Computed values

1. gaseous AlCl2(dmp), dmp: 3-dimethylaminopropyl: PBE0-D3(BJ) total dipole moment 6.04 D, energy of the highest-lying occupied molecular orbital -7.44 eV, calculated HOMO–LUMO gap 6.97 eV, zero-point vibrational energy 454.2 kJ/mol, S°(298 K) 439 J/(mol K), ω of the strongest IR band (harmonic) 638 1/cm
2. surface-bound Mo(NH3)(CO)6 on (001)-oriented, Mo/N-terminated beta-phase Mo2N: rev-vdW-DF2 (remark: this method missed its lab check) formation energy relative to Mo(s), CH4(g), H2O(g), NH3(g) and H2(g) 8.57 eV
3. α-quartz SiO2 (space group P3221), Os on Si's site, net spin 2 μB at charge 0 and 3 μB at charge -1, in a metastable form at charge 0: HSE06 hybrid DFT (−1/0) acceptor level above the valence band 4.60 eV, (−1/0) acceptor level below the conduction band 3.22 eV
4. B_Si in RhSi(011) (MnP type, Si termination, depth 2.6 Å), unit cell with b < a < c: r2SCAN+rVV10 on rescaled rev-vdW-DF2 geometries (remark: the same calculation in rev-vdW-DF2 missed its lab check on pure metals) substitutional impurity formation energy (μ_B set by gaseous BH3 minus 3/2 H2, μ_Si by bulk solid Si) 0.88 eV, E_seg (vs. equivalent site 4.2 Å deep, negative when this site is preferred) -0.06 eV
5. wurtzite GaN co-doped with Zn on 4.17% of cation sites and O on 4.17% of anion sites, zero pressure, one Ga46Zn2N46O2 SQS, single-domain state: DFT-LDA (remark: not checked against measurements) e33 0.83 C/m2, e31 -0.46 C/m2, e15 -0.32 C/m2, substrate-clamped piezoelectric coefficient (e31,f) -0.67 C/m2
6. zinc-blende GeSi (space group F-43m), In on Ge's site, ordered model, charge -1: HSE06 hybrid DFT onsite force constant Φ_ii of the indium atom along any direction 11.2 eV/Å²
7. amorphous Al2O3 surface bearing 7.2 OH groups per nm², tricarbonyl(cycloheptatriene)molybdenum adsorbed on a full inhibitor layer of ethanol (bound by EtOH + OH* → C2H5O* + H2O; 5.4 per nm²), less one molecule per cell,, in-plane cell area 1.11 nm², pressure of the gas 10 Pa: transition-state theory on rev-vdW-DF2//r2SCAN+rVV10 (remark: not checked against measurements; one patch of a glass that a learned potential made; the slab has a lower form; with estimated vibrations) log₁₀ of the equilibrium fractional surface coverage of the undissociated molecule at 250 °C, reactions excluded -7.5
8. CH3CCCCH2* + O* -> CH3CCCCH* + OH* on Mo (110): RPBE//rev-vdW-DF2 activation energy relative to the separately adsorbed reactants 1.40 eV